a regular Si atom (as a self-trapping site) near the interface of amorphous SiO2 on amorphous InGaZnO4 (z = 0.4 Å into a-SiO2 (z = 0 at interface 2), bonding neighbors: 4 O) was studied in TASK (remark: one site in one model; shallow levels aren't counted), where its most stable charge state over the full EF range of the a-InGaZnO4 bandgap equals 0.00 e.
C on O's site with added F near the interface of amorphous HfO2 on amorphous InGaZnO4 (3.1 Å into the amorphous InGaZnO4 from interface 1) was studied in HISS (remark: one site in one model; shallow levels aren't counted; includes a wider rearrangement of the stack), where its most stable charge state over the full EF range of the a-InGaZnO4 bandgap equals 5 e.
Within HSE06, La on Al's site near the interface of amorphous Al2O3 on amorphous InGaZnO4 (1.1 Å into the amorphous Al2O3 from interface 1) (remark: one site in one model; shallow levels aren't counted; includes a wider rearrangement of the stack) is found to have a most stable charge state over the full EF range of the a-InGaZnO4 bandgap of 0.00 e.